compound & symmetry & system & method & remark & result \\
\hline
orthorhombic NbAl & Cmcm & - & HSEsol & - & minimum optical phonon frequency ω$_{min}$ at the Γ point (imaginary modes negative) 123.4 1/cm \\
orthorhombic V$_2$NiSi$_2$ & Immm & - & PBEsol & - & minimum optical phonon frequency ω$_{min}$ at the Γ point (imaginary modes negative) 107.9 1/cm \\
rhombohedral CaMgAsCl & R$\bar{3}$m & pressure: 3 GPa & LDA & - & minimum optical phonon frequency ω$_{min}$ at the Γ point (imaginary modes negative) 91.12 1/cm \\
orthorhombic PtRh$_2$Al$_4$ & Cmmm & - & PET-OMat-S (machine-learned potential) & - & minimum optical phonon frequency ω$_{min}$ at the Γ point (imaginary modes negative) 107.3 1/cm \\
MgZnHg4Se4Te2 & Cm & at 4 GPa & PBEsol & - & minimum optical phonon frequency ω$_{min}$ at the Γ point (imaginary modes negative) 12.71 1/cm \\
tetragonal SrCuBiF & P4/nmm & - & r2SCAN & doubtful & minimum optical phonon frequency ω$_{min}$ at the Γ point (imaginary modes negative) 45.30 1/cm \\
tetragonal AgCdAsS$_4$ & I$\bar{4}$ & - & r2SCAN & - & minimum optical phonon frequency ω$_{min}$ at the Γ point (imaginary modes negative) 47.27 1/cm; average ε$_∞$ 6.472; orientationally averaged refractive index in the long-wavelength limit 2.544 \\
MoNi & Pmma & on the lattice of MoPt & MACE-MPA-0 (machine-learned potential) & - & minimum optical phonon frequency ω$_{min}$ at the Γ point (imaginary modes negative) 23.90 1/cm \\